Simulation summary

| compound | space group | theory | volume [Å³ per atom] |
|---|---|---|---|
| Co₄Ta₃Ge₄ | No. 71 | PET-OMat-S (machine-learned potential) | 14.0 |